DFT results

With DFT (LDA), we obtain for Y₂SSe₂ (space group C2/m) a volume of 25.6 Å³ per atom.

With GFN1-xTB (tight binding), we obtain for In₇PAs₄Sb₂ (space group R3m) a volume of 29.6 Å³ per atom.

Calculations on RbSbO₂ (space group C2/c) with DFT-HSE06 yield a volume of 21.8 Å³ per atom.

With r2SCAN+D3(BJ)-ATM+SOC, we obtain for ordered PtS₁.₂₅Se₀.₇₅ (space group Pm) a volume of 20.1 Å³ per atom.

Calculations on Ba3Fe2PbO9 (space group P-3m1) with DFT-HSE06 (remark: not the ground state) yield a volume of 13.3 Å³ per atom.

Calculations on Zr₂PtAl₃ (space group Cmmm) with DFT-HSE06 yield a volume of 17.5 Å³ per atom.

Calculations on Ti₃NbAl₄ (space group Pm) with HSE12+SOC yield a volume of 16.0 Å³ per atom.

Calculations on SnMo₃S₂Se₆ (space group P3m1) with rVV10 yield a volume of 21.7 Å³ per atom.

With rMS-RPBEl, we obtain for Sr2AuP (space group Fm-3m) a volume of 27.4 Å³ per atom.

With DFT-PBEsol, we obtain for ordered Mg₀.₅Hg₀.₂₅Zn₀.₂₅Te₀.₇₅S₀.₂₅ (space group Cm) a volume of 29.3 Å³ per atom.

With PET-OMAD-S (machine-learned potential), we obtain for zinc-blende BeSe (space group F-43m) a volume of 16.9 Å³ per atom.

Calculations on AgAlSiSe₄ (space group I4̄) with DFT-r2SCAN yield a volume of 24.8 Å³ per atom.